First-principles data

Calculations on a free-standing (100) slab of antipolar orthorhombic (Pbca) HfO$_2$ with 6 cation layers (planes indexed in a 10.0 × 5.2 × 5.0 Å lattice, strained by -3% along both in-plane axes, bare surfaces) with r²SCAN+rVV10 (remark: the same calculation in HSE06 missed its lab check; it may have no barrier to the lower form; only metastable; the k-mesh can miss a band edge) yield an ionisation energy (from the bulk band edge, mean of both faces) of 8.26 eV.
With r²SCAN+rVV10, we obtain for a vacuum-separated Hf$_{0.5}$Zr$_{0.5}$O$_2$ (001) slab containing 6 cation layers and constructed from the monoclinic structure (space group P21/c) (alternating Hf and Zr planes, 2×1 supercell, clean surfaces) (remark: the same calculation in HSE06 missed its lab check; the k-mesh can miss a band edge) an ionisation energy (from the bulk band edge, face with the higher vacuum level) of 8.27 eV and an ionisation energy (from the bulk band edge, face with the lower vacuum level) of 7.79 eV.
With one-shot HSE06 on r²SCAN+rVV10 orbitals and geometries, we obtain for a free-standing (111) slab of polar orthorhombic (Pca21) ZrO$_2$ with 6 cation layers (1×2 slab, polar c axis, OH⁻ and H⁺ adsorbed on the positive and negative faces respectively, 2 of each per 92 Å² cell) (remark: not checked against measurements; sensitive to the arrangement of H; the k-mesh can miss a band edge) an ionisation energy (polarization's positive face) of 7.24 eV, an ionisation energy (polarization's negative face) of 6.98 eV, an electron affinity (polarization's positive face) of 1.84 eV, an electron affinity (polarization's negative face) of 1.58 eV and a computed band gap (counting any surface states) of 5.40 eV.